We ran PET-MAD (on structures that it relaxed, not DFT) on the (111) SnZnPt surface (space group F4̄3m) and found that its dissociative adsorption barrier of gas-phase H₂O (MLIP, on MLIP-relaxed structures) is 0.42 eV and its ΔE‡(H₂O* dissociation, MLIP//MLIP) is 0.88 eV.